Calculated properties

crystal	system	functional	nearest-neighbour distance dNN of W (neighbour: Si), charge +2 [angstrom]	nearest-neighbour distance dNN of W (neighbour: Si), charge 0 [angstrom]
hexagonal MoSi₂	interstitial tungsten atom (Wᵢ)	HSE06	2.28	2.24